VASP (HSE06, coarse mesh) predicts that simulated Ga3InSb4 has a band-to-band radiative recombination coefficient B of 0.522 10⁻¹⁰ cm³/s, a log₁₀ of the direct e-e-h Auger–Meitner coefficient Cn of -27.24 cm⁶/s and a height of the lowest X or L conduction-band minimum of 0.351 eV.
VASP (HSE06, coarse mesh) gives −0.4%-strained InSb a band-to-band radiative recombination coefficient B of 0.440 10⁻¹⁰ cm³/s, a direct hole Auger coefficient Cp (log10) of -26.26 cm⁶/s and a height of the lowest X or L conduction-band minimum of 0.677 eV.
VASP (HSE06, coarse mesh) gives GaInSb2 at −0.8% strain a band-to-band radiative recombination coefficient B of 0.878 10⁻¹⁰ cm³/s, a direct hole Auger coefficient Cp (log10) of -26.13 cm⁶/s and a height of the lowest X or L conduction-band minimum of 0.293 eV.
VASP (HSE06, coarse mesh) predicts that −1%-strained In2AsP has a band-to-band radiative recombination coefficient B of 0.858 10⁻¹⁰ cm³/s, a log₁₀ of the direct e-e-h Auger–Meitner coefficient Cn of -30.40 cm⁶/s and a height of the lowest X or L conduction-band minimum of 0.921 eV.
VASP (HSE06, coarse mesh) gives simulated AlInAsSb a band-to-band radiative recombination coefficient B of 0.631 10⁻¹⁰ cm³/s, a log₁₀ of the direct e-e-h Auger–Meitner coefficient Cn of -33.23 cm⁶/s and a height of the lowest X or L conduction-band minimum of 0.109 eV.
VASP (mBJ) predicts that GaInAs2 at +1.7% strain has a band-to-band radiative recombination coefficient B of 0.254 10⁻¹⁰ cm³/s, a direct hole Auger coefficient Cp (log10) of -28.03 cm⁶/s and a height of the lowest X or L conduction-band minimum of 0.571 eV.
VASP (HSE06, coarse mesh) gives InAs at +1.7% strain a band-to-band radiative recombination coefficient B of 0.427 10⁻¹⁰ cm³/s, a direct hole Auger coefficient Cp (log10) of -26.24 cm⁶/s and a height of the lowest X or L conduction-band minimum of 1.20 eV.
golden rule on k·p from HSE with spin-orbit coupling, exact exchange interpolated by composition gives −0.3%-strained GaIn3Sb4 a band-to-band radiative recombination coefficient B of 0.465 10⁻¹⁰ cm³/s.
golden rule on k·p from HSE with spin-orbit coupling, exact exchange interpolated by composition gives +1%-strained Ga3InAs4 a band-to-band radiative recombination coefficient B of 1.10 10⁻¹⁰ cm³/s.